{"formula": "InGaZnO4 in a low-density amorphous state at 4.75 g/cm³", "case": "O atom (bonded to 1 In and 2 Ga; 3.74 Å from the defect) at interstitial H (charge -1; as a hydroxyl; nearest metals Ga at 2.3 Å, In at 2.6 Å, Zn at 3.0 Å, Ga at 3.1 Å and In at 3.1 Å)", "xc": "r2SCAN", "remark": "such values missed their lab check; a learned potential made the glass; metals trap two of the electrons, and in HSE06 such forms are almost never as stable as charge +1", "quadrupole coupling C_Q of ¹⁷O [MHz]": 5.54, "field-gradient asymmetry η": 0.38}